According to GGA-PBEsol, Cd2SnPbAs2Sb2 [C2, #5] has a density of states within about 0.4 eV of the Fermi level of 0.156 states/eV per atom and an energy of mixing from CdSnAsSb and CdPbAsSb in the I212121 structure of -0.063 meV/atom.